Calculated properties

DFT (r2SCAN) gives monoclinic CoNi3Pd (P21/m) a plasma frequency of 5.48 eV, a rms Fermi velocity of 3.31 ×10⁵ m/s, a resistivity times mean free path of 8.59 ×10⁻¹⁶ Ω m², a lowest plasma frequency of 4.78 eV, a highest plasma frequency of 6.33 eV and a resistivity times mean free path along best axis of 5.91 ×10⁻¹⁶ Ω m².